[DFT-PBEsol] Li2TlI3 (P-4m2), at 2 GPa (remark: without LO-TO splitting): ω_max(Γ) = 402 cm⁻¹